- PbZnSSe (P3m1), uniaxial [0001] strain of -1.5%: rev-vdW-DF2 V/N 24.1 Å^3/atom
- ordered BaHf0.5Zr0.5O3 (P4/mmm), -2.4% biaxial strain parallel to (110): SCAN V/N 14.1 Å^3/atom
- RuWO5 (Amm2), +0.75% biaxial strain in the (100) plane: PET-OMat-S (machine-learned potential) V/N 13.6 Å^3/atom
- ordered AlP0.25As0.75 (P-43m), uniaxial [001] strain of +1%: PBEsol V/N 22.3 Å^3/atom
- BaTaO3 (Pm-3m): PBE V/N 13.9 Å^3/atom
- CaSbI (Fmmm): PBE V/N 34.1 Å^3/atom
- PbSc2Te4 (I-4m2), pressure: 3 GPa: PBEsol V/N 29.1 Å^3/atom
- Nb2C (P-3m1), uniaxial [11-20] strain of -0.75%: PET-OMAD-S (machine-learned potential) V/N 13.8 Å^3/atom